Computed values

When rhombohedral Sr2ZnNbO6 (R-3) is calculated with DFT-r2SCAN, the ΔE_f is -2.66 eV/atom.
When HfZrTiNi2Pd2As4 (Pm) is calculated with DFT-r2SCAN, the ΔE_f is -0.82 eV/atom.
When FeSb2O4 (P42/m) is calculated with r2SCAN+U, the ΔE_f is -1.38 eV/atom.
When monoclinic C4H8N4 (P21/c) is calculated with r2SCAN+rVV10, the ΔE_f is -0.05 eV/atom.
When monoclinic Sc3MgN (Cm) is calculated with DFT-r2SCAN, the ΔE_f is -0.83 eV/atom.
We ran r2SCAN+rVV10 on rhombohedral ThPuBr6 (R-3) and found that its ΔE_f is -1.86 eV/atom.
We ran r2SCAN+rVV10 on triclinic C17H16Cl2FePdS2 (P-1) and found that its ΔE_f is -0.05 eV/atom.
When rhombohedral Li5HF4 (R-3m) is calculated with DFT-r2SCAN, the ΔE_f is -2.62 eV/atom.
When CdZnCl4 (C2/m) is calculated with r2SCAN+rVV10, the ΔE_f is -1.40 eV/atom.
When AuGe (Fddd) is calculated with DFT-r2SCAN, the ΔE_f is 0.14 eV/atom.
When monoclinic Li3NdTm2Se6 (C2/m) is calculated with DFT-r2SCAN, the ΔE_f is -1.94 eV/atom.
We ran DFT-r2SCAN on tetragonal Y5Al3 (I4/mcm) and found that its ΔE_f is -0.37 eV/atom.